Simulation summary

r2SCAN meta-GGA predicts that Ca5In2Sb in I4/mcm has a Sb 5p orbital occupancy per atom of 4.8 and a Sb 5p-band center vs. EF (occupied states) of -2.28 eV.